crystal & space group & method & result \\
\hline
FePd₂Cu₅ & Pbam, No. 55 & r²SCAN & minimum Fe–Pd interatomic distance 2.57 Å; first-neighbor distance r(Cu–Cu) 2.58 Å \\
Li3PaS4 & P2/c & r²SCAN & minimum Pa–S interatomic distance 2.55 Å; minimum Li–S interatomic distance 2.56 Å \\
La₂Rh₃CuAl₄ & P4̄m2, No. 115 & r²SCAN & minimum Cu–Al interatomic distance 2.47 Å; minimum Rh–Al interatomic distance 2.47 Å; minimum La–Rh interatomic distance 3.29 Å \\
Zr₃TiRh₄ & P4/mmm, No. 123 & r²SCAN & minimum Ti–Rh interatomic distance 2.65 Å; minimum Zr–Rh interatomic distance 2.80 Å \\